Computed values

r2SCAN+rVV10 gives polar orthorhombic (Pca21) ZrO2 with Y on 9.38% of the cation sites and V on 9.38% of the cation sites (stress-free, one quasi-random Zr26Y3V3O64 cell, lowest unconstrained path found for polarization reversal in 32 formula units) (remark: not checked against measurements; the polar phase is strongly distorted; the path passes a structure below both polar states) a ferroelectric switching energy barrier of 12.5 meV per formula unit. DFT-r2SCAN predicts that an O atom (bonded to 2 Ga and 2 Zn; 3.00 Å from the defect) at an O vacancy (charge 0; the missing O was bonded to 2 Ga and 1 Zn; nearest metals Zn at 1.4 Å, Ga at 1.7 Å, Ga at 3.0 Å, Ga at 3.1 Å and Ga at 3.4 Å) in amorphous gallium zinc oxide with an atomic Ga:Zn ratio of 1:1 (remark: not checked against measurements; a learned potential made the glass; with the core hole its sign may differ) has an initial-state O 1s core-level shift (CLS) from the mean O binding energy in the defect-free film of 1.01 eV and an O 1s binding energy shift without final-state effects, relative to the same atom in the absence of the defect of -0.12 eV. rev-vdW-DF2 predicts that Rh(CH2CHCH2)(CO)/Rh(100) has an adsorbate C–O bond length of 1.18 Å. PBE0-D3(BJ)//ωB97X-D3(BJ) gives the gas-phase ion-pair formation e⁻ + Rh(NMe2) → Rh⁻ + NMe2⁺ (rearranged) + e⁻ (remark: not checked against measurements; an atom's spin-orbit lowering may be too small) a thermochemical reaction threshold ΔE(0 K) of 7.10 eV. DD-r2SCAN predicts that a vacancy–lanthanum defect pair (V_{O}–La_{Zr}) in m-zirconium(IV) oxide (minimum-energy configuration at every charge state) (remark: not checked against measurements) has a ΔV_rel (q = +1, EF = EV) of 7.3 Å^3, a relaxation volume at charge +1, Fermi level at the bottom of the conduction band of 7.6 Å^3, a change in formation energy per unit tensile biaxial strain in the (001) plane for charge state +1 with the Fermi level at the valence band maximum of -105 meV/% and a strain derivative of the defect formation energy under uniaxial tension along [100], charge state +1, Fermi level at the VBM of 2 meV/%. r2SCAN+rVV10 with HSE06 band edges predicts that tantalum substituting for antimony (Ta_{Sb}) in BiSbTe3 [P2/m] (chemically ordered alloy) (remark: an unsure finite-size correction; a charge may not be stable; this method missed its lab check on levels) has a ZPL (h⁺ capture at q = +1) of 0.43 eV, a relaxation energy for hole capture in charge state +1 of 0.12 eV and a 300 K emission peak width (FWHM) for capture of a VBM hole by the +1 charge state of 0.19 eV. r2SCAN+rVV10 predicts that the band of the antisymmetric deformation of CH3 bonded to C (6 modes per cell) at the reacting site after the step O-H* + Si(OEt)4 → O-Si(OEt)3* + EtOH on amorphous InGaZnO4 with 6.9 OH per nm² (1.2 nm² cell) (remark: not checked against measurements; one small patch, and a learned potential made the glass; the product may have lower forms) has an infrared intensity per cell for polarization perpendicular to the surface of 7.1 km/mol. DFT-r2SCAN gives a Zn atom (bonded to 4 O; 2.53 Å from the defect) at an O vacancy with one H 3.4 Å away (charge -1; as H on metal; the missing O was bonded to 4 Zn; the metals nearest to the vacant site are In at 1.8 Å, Zn at 1.9 Å, Zn at 1.9 Å, Zn at 2.7 Å and Zn at 3.1 Å) in amorphous indium zinc oxide with an atomic In:Zn ratio of 1:3 (remark: not checked against measurements; a learned potential made the glass; it may ionize in a larger cell; metals trap two of the electrons, and in HSE06 such forms are almost never as stable as charge +1; without the cell's charged background, about 0.2 eV higher per unit of positive charge; with the core hole its sign may differ) an initial-state Zn 1s core-level shift (CLS) from the mean Zn binding energy in the defect-free film of -0.11 eV and a Zn 1s binding energy shift without final-state effects, relative to the same atom in the absence of the defect of -0.09 eV. DFT-r2SCAN gives GB diffusion of C in the Σ5 (310)[001] symmetric tilt GB of fcc Au (remark: this method missed its lab check) a barrier to interstitial diffusion of C along [001] of 0.56 eV and a barrier to interstitial diffusion of C along [1-30] of 0.64 eV. HISS predicts that an N dangling bond plus added F (two Si back-bonds) near the Si3N4/GaN polar-face interfaces (2.5 Å from the N-face GaN (000-1) interface (interface 2) into the amorphous Si3N4) (remark: one site in one model; the site was built around H, so may be tight; a lower structure may be missing; the passivant doesn't stay bonded at the defect; the defect moves or rebonds away from this site; not checked against measurements) has an E_pass (vs. F2 molecules, EF at GaN midgap, exothermic if negative) of -5.51 eV and a reaction energy of passivation by HF with 1/2 H2 released (negative if exothermic), EF at mid-gap of GaN of -2.47 eV. HISS predicts that oxygen vacancy with incorporated chlorine near the interface between amorphous HfO2 and the amorphous InGaZnO4 beneath it (distance from interface 1 into the amorphous HfO2: 0.0 Å) (remark: one site in one model; includes a wider rearrangement of the stack; a lower structure may be missing; not checked against measurements) has a defect passivation energy, Cl2 molecule reference, mid-gap Fermi level of amorphous InGaZnO4 (negative = energy released) of -1.33 eV and a reaction energy of passivation by HCl with release of 1/2 H2, Fermi level at midgap of amorphous InGaZnO4 (negative = exothermic) of -0.31 eV. r2SCAN with semicore states gives an O atom (bonded to 3 Ga and 1 Zn at 1.89 to 2.35 Å) in amorphous In-Ga-Zn-O (In:Ga:Zn = 3:2:1) (defect-free, melt-quenched sample 4) (remark: such values missed their lab check; a learned potential made the glass) an oxygen-17 quadrupolar coupling C_Q of 4.30 MHz. r2SCAN on HSE06 geometries gives interstitial Ti in diamond cubic Si [Fd-3m] (charge 0, spin 1, about C3v symmetry, nucleus: Ti with 10 Si at 2.43 to 2.78 Å, part of the defect and with the most spin) (remark: transition-metal guests' couplings missed their lab check; the ground state is unsure; much of the isotropic part may be the PAW potential's error; the orbital term is left out, and may be large; in a test radical the isotropic part was over 25% off the all-electron value) a ⁴⁷Ti isotropic hyperfine coupling constant of -2.24 MHz. rev-vdW-DF2 gives the AbA–BcB stacking of bilayer WSSe with its Se-W-S sheets in Se-to-Se contact (2 GPa out-of-plane compression, bottom-to-top site notation, anions capitalized) (remark: not checked against measurements) a calculated band gap Eg of 1.33 eV. binary-encounter-Bethe (BEB) theory on G0W0 levels//ωB97X-D3(BJ) gives gaseous InMe(O2CH) (name: (formato)(methyl)indium) (remark: this method missed its lab check) a peak electron-impact TICS of 12.8 Å². DFT-HSE06 predicts that potassium substituting for aluminum (K_{Al}) in magnesium aluminium oxide spinel [Fd-3m] has a K–O nearest-neighbour bond length for charge +2 of 2.26 Å, a K dopant offset from the lattice site at q = +2 of 0.23 Å, a K–O nearest-neighbour bond length for charge +1 of 2.25 Å, a K dopant offset from the lattice site at q = +1 of 0.22 Å, a K–O nearest-neighbour bond length for charge 0 of 2.25 Å and a K dopant offset from the lattice site at q = 0 of 0.19 Å. LC-ωPBE-D3(BJ)/SMD//B3LYP-D4 predicts that the aqueous cleavage of the Si-C bond of Si(OSiH3)2(OH)-CH3 (a cluster model of a low-k organosilicate) by H3PO4 (3 further explicit waters, etchant at 1 mol/L, an alternative to the lowest path found, associative path) (remark: this method missed its lab check) has a Gibbs free energy of activation ΔG‡ at 25 °C for the greatest climb from the reactants or any previously reached minimum of 190.2 kJ mol⁻¹. binary-encounter-Bethe (BEB) theory on Hartree-Fock orbitals with an ωB97M-V threshold predicts that gaseous TeMe(NEt2) (name: (diethylamido)(methyl)tellurium) (remark: not checked against measurements) has a total cross section for ionization by electron impact at 8 eV of 0.111 Å², a total cross section for ionization by electron impact at 10 eV of 0.927 Å², a total cross section for ionization by electron impact at 12 eV of 2.01 Å², a total cross section for ionization by electron impact at 15 eV of 4.08 Å², a total cross section for ionization by electron impact at 20 eV of 8.61 Å² and a total cross section for ionization by electron impact at 30 eV of 15.1 Å². r2SCAN ΔSCF on r2SCAN+rVV10 geometries gives an O atom (bonded to 2 O) of intact adsorbed O3 on monoclinic HfO2(-111) fluorinated to 18.3 F atoms/nm² (adsorbate coverage of 0.76 per nm²) (remark: not checked against measurements; the surface is metastable, as it has a lower form; functionals disagree widely) an initial-state part of the O 1s shift (relative to O bonded to 2 O in gaseous O3) of 1.53 eV. PBEsol on HSE06 geometries predicts that S on P's site next to a vacancy of In in zinc-blende InP [F-43m] (charge 0, spin 1, about Cs symmetry, nucleus: P with 3 In at 2.55 to 2.56 Å, with the most spin, mean of 2 alike) (remark: the ground state is unsure; the isotropic part lacks core polarization; in a test radical the isotropic part was over 25% off the all-electron value) has a ³¹P isotropic hyperfine interaction a_iso of 106 MHz and a b(³¹P) (A∥ = a + 2b) of 92.6 MHz. RPBE//rev-vdW-DF2 predicts that AlH(N(CH3)3) adsorbed on Al-terminated NiAl(100) (remark: the same calculation in rev-vdW-DF2 missed its lab check) has a formation energy relative to Al(s), CH4(g), NH3(g) and H2(g) of 2.04 eV. r2SCAN+rVV10 gives the etch step *AsH + HBr(g) → Br (on 1 In) + *AsH-H (HBr splitting its H-Br bond; once the site has reacted with 1 HBr) on (110) face of In0.5Ga0.5As with no preadsorbed species (lateral cell size: 1.46 nm²) (remark: the alloy is an ordered stand-in; charges from the smooth valence density) a summed Bader partial charge of the atoms supplied by the gas (transition state) of -0.34 e and a net Bader charge on the atoms originating from the gas, with the products adsorbed of -0.75 e. r2SCAN+rVV10 gives one NO molecule in amorphous SiO2 structure of typical density obtained via bond-switching moves (most stable site in a single supercell, center 3.2 Å from the nearest unperturbed host atom, shortest guest–host distance d(O–O) = 3.16 Å, static) (remark: the glass is a bond-switching model; the search can miss sites where the gas takes an electron or reacts) a highest harmonic frequency of the guest (host atoms fixed) of 1990 cm^-1, an ω_harm of the guest (2nd highest mode, fixed host) of 100 cm^-1, a 3rd highest guest harmonic frequency in the frozen-host approximation of 70 cm^-1, a guest harm. vib. freq. (4th highest, glass fixed) of 60 cm^-1, a guest harm. vib. freq. (5th highest, glass fixed) of 50 cm^-1 and a guest harm. vib. freq. (6th highest, glass fixed) of 30 cm^-1. ωB97X-D3(BJ) predicts that the pre-reaction adduct of RuOF4 and HN(CH3)2 on the gas-phase protolysis path yielding RuO(N(CH3)2)F3 + HF (singlet spin state) has a length of the Ru–F bond that is cleaved in the reaction of 1.88 Å, a Mayer bond order of the Ru–F bond broken in the reaction of 0.75, a length of the H–N bond that is cleaved in the reaction of 1.02 Å, a Mayer bond order of the H–N bond broken in the reaction of 0.94, a Ru-N bond distance (bond that forms during the reaction) of 2.14 Å and a Mayer bond order of the Ru–N bond formed in the reaction of 0.59.